## (001) Na3GaS3 surface (P21/c, No. 14), S termination above Na, from the bulk band edges
r2SCAN results
electron affinity: 1.85 eV

## β-Ga2O3, V_{Ga}-mediated Sc_{Ga} diffusion, charge state -3
HSE06 results
remark: r2SCAN's barrier changed by -0.47 eV from the smaller supercell to the larger, so it may not be converged in the cell's size; r2SCAN's value in the smaller cell, where this and the later corrections are taken, differs from the larger cell's by 0.47 eV; this method missed its lab check
migration barrier (along [0 1 0]): 1.92 eV

## BaSnO2 (P21/c), (010) surface, ending in BaSnO over O, from the bulk band edges
r2SCAN results
electron affinity: 1.77 eV

## w-AlN, Ti replacing Al adjacent to S replacing N (Ti_{Al}–S_{N})
HSE06 results
remark: at or just beyond a band edge in HSE06
transition level above valence band (0/-1): 5.75 eV
transition level below conduction band (0/-1): -0.15 eV